Calculated properties

When a Sc interstitial defect in Si (charge 0, spin 3/2, about Td symmetry, nucleus: Si with 4 Si at 2.34 to 2.45 Å and 1 Sc at 2.79 Å, 2.79 Å from the atom with the most spin, mean of 6 alike) is calculated with PBEsol on HSE06 geometries (remark: the ground state is unsure; sensitive to the k-mesh; the isotropic part lacks core polarization), the isotropic hyperfine interaction with the ²⁹Si nucleus is 0.64 MHz and the ²⁹Si dipolar hyperfine coupling T (A∥ = a_iso + 2T) is -2.05 MHz.